DFT results

Formula & Space group & Functional & Result \\
\hline
tetragonal BGe$_2$Ru$_2$Sr & P4/mmm & PBEsol+DMFT & largest local d moment surviving at long times in the paramagnet 0.051 μB; maximum instantaneous local moment of a d shell 1.434 μB; quasiparticle mass renormalization 1.065 \\
KNiF2Cl2 & P4/mmm & PBEsol+DMFT & largest local d moment surviving at long times in the paramagnet 1.019 μB; maximum instantaneous local moment of a d shell 1.434 μB; quasiparticle mass renormalization 2.704 \\
MgZrRhZn & F-43m & PBEsol+DMFT & largest local d moment surviving at long times in the paramagnet 0.057 μB; maximum instantaneous local moment of a d shell 1.135 μB; quasiparticle mass renormalization 1.032 \\
tetragonal As$_2$HfRh$_2$Zr & P-4m2 & PBEsol+DMFT & largest local d moment surviving at long times in the paramagnet 0.050 μB; maximum instantaneous local moment of a d shell 1.188 μB \\